With r²SCAN ΔSCF on r²SCAN+rVV10 geometries, we obtain for a surface In atom (bonded to 4 O, and to 2 F of the adsorbate; 1.3 Å below the adsorbate-free surface's top heavy atom) beside intact adsorbed MoF6 on am-InGaZnO$_{4}$ with a surface OH concentration of 6.9 per nm² (coverage 0.86 × 10¹⁴ cm⁻²) (remark: its lab check passed, but had no case like this; one small patch, and a learned potential made the glass; the surface is metastable, as it has a lower form; at best metastable, as a reacted form is lower; a bond of the surface opens) an indium 3d5/2 core-electron binding energy shift (ΔCEBE) from the same level in the substrate of 0.74 eV, an In 3d5/2 XPS shift due to initial-state effects, measured from the substrate's own peak of 0.39 eV and a ΔBE_final(In 3d5/2) vs. substrate peak of 0.35 eV.

With r²SCAN ΔSCF on r²SCAN+rVV10 geometries, we obtain for an In atom (bonded to 3 Cl, and to O of the surface) of intact adsorbed InCl3 on α-cristobalite SiO2(101) with 4.9 single silanols per nm² (coverage 0.61 per nm²) (remark: not checked against measurements) an In 3d5/2 binding energy shift relative to In bonded to 3 Cl in gas-phase InCl$_{3}$ of -1.45 eV, an initial-state term of ΔE$_{B}$(In 3d5/2) relative to In attached to 3 Cl in InCl$_{3}$ gas of -0.79 eV and a final-state component ΔE$_{final}$ of the In 3d5/2 shift from In bonded to 3 Cl in InCl$_{3}$ gas of -0.66 eV.